Computed values

| Crystal | Space group | Case | Method | Remark | Result |
|---|---|---|---|---|---|
| Y3PdZn3Ge2 | #157 | neutral Y vacancy, 54 atoms/cell | LDA | - | density of states within about 0.4 eV of the Fermi level 0.429 states/eV per atom |
| Ti12NiAl3 | #123 | Cd atom occupying an Al lattice site (site 2 of 2), 1 out of 6 | OFR2 | - | density of states within about 0.4 eV of the Fermi level 1.272 states/eV per atom |
| PtTe | #166 | Se atom occupying a Pt lattice site, 1 out of 14 | LDA | - | density of states within about 0.4 eV of the Fermi level 0.472 states/eV per atom |
| Fe13Ge3 | #221 | Cr atom occupying a Fe lattice site (site 2 of 4), 1 out of 26 | r2SCAN+rVV10 | doubtful | density of states within about 0.4 eV of the Fermi level 0.707 states/eV per atom; spin polarisation near the Fermi level -47.15 %; net spin moment of the cell 59.55 μB; largest spin moment on one atom 2.847 μB |